Calculated properties

Calculations on nitrosyl fluoride (space group P2<sub>1</sub>2<sub>1</sub>2<sub>1</sub>) with r2SCAN+rVV10 yield an elastic constant (C44) of 9.3 GPa, an elastic constant (C55) of 7.2 GPa and an elastic constant (C66) of 5.6 GPa.

With r²SCAN, we obtain for gadolinium monosilicide (space group Pnma) an elastic constant (C44) of 58.5 GPa, an elastic constant (C55) of 59.6 GPa and an elastic constant (C66) of 91.2 GPa.

With r2SCAN+U, we obtain for Rb<sub>2</sub>NaMnF<sub>6</sub> (space group I4/mmm) an elastic constant (C11) of 82.1 GPa, an elastic constant (C12) of 30.8 GPa, an elastic constant (C13) of 26.6 GPa, an elastic constant (C33) of 87.8 GPa, an elastic constant (C44) of 26.3 GPa and an elastic constant (C66) of 24.5 GPa.

With r²SCAN, we obtain for Ta<sub>2</sub>Nb<sub>2</sub>C<sub>3</sub> (space group C2/m) an elastic constant (C46) of -18.6 GPa.

Calculations on AgScS2 (space group R3m) with r²SCAN (remark: elastically unstable) yield an elastic constant (C11) of 135 GPa, an elastic constant (C12) of 50.4 GPa, an elastic constant (C13) of 49.5 GPa, an elastic constant (C33) of 127 GPa, an elastic constant (C44) of -22.0 GPa and an elastic constant (C14) of -2.9 GPa.

With r²SCAN, we obtain for Ba<sub>2</sub>Sr(BO<sub>3</sub>)<sub>2</sub> (space group C2/m) an elastic constant (C46) of 6.6 GPa.

With r²SCAN, we obtain for BaY<sub>4</sub>Al<sub>5</sub> (space group P4/mmm) an elastic constant (C11) of 64.9 GPa, an elastic constant (C12) of 48.9 GPa, an elastic constant (C13) of 44.1 GPa, an elastic constant (C33) of 77.7 GPa, an elastic constant (C44) of 53.1 GPa and an elastic constant (C66) of 62.4 GPa.

Calculations on cesium monosilicide (space group P-43n) with r²SCAN yield an elastic constant (C11) of 23.4 GPa, an elastic constant (C12) of 8.4 GPa and an elastic constant (C44) of 4.8 GPa.

Calculations on YIrSn<sub>2</sub> (space group Cmcm) with r²SCAN yield an elastic constant (C44) of 26.6 GPa, an elastic constant (C55) of 74.2 GPa and an elastic constant (C66) of 37.2 GPa.

With r²SCAN, we obtain for Cr4Ge2CN (space group P-3m1) an elastic constant (C11) of 266 GPa, an elastic constant (C12) of 135 GPa, an elastic constant (C13) of 90.2 GPa, an elastic constant (C33) of 260 GPa, an elastic constant (C44) of 106 GPa and an elastic constant (C14) of 3.8 GPa.

With r²SCAN, we obtain for CuNiCoSe<sub>4</sub> (space group Imma) an elastic constant (C11) of 149 GPa, an elastic constant (C12) of 70.4 GPa, an elastic constant (C13) of 70.8 GPa, an elastic constant (C22) of 145 GPa, an elastic constant (C23) of 74.7 GPa and an elastic constant (C33) of 143 GPa.

With r2SCAN+U, we obtain for manganocolumbite (manganese(II) niobate) an elastic constant (C44) of 71.0 GPa, an elastic constant (C55) of 82.2 GPa and an elastic constant (C66) of 58.3 GPa.